Simulation summary

Calculations on tetragonal Hf4NiGe (No. 97) with DFT-PBEsol yield a lowest zone-center optical phonon frequency (negative if imaginary) of 49.43 1/cm.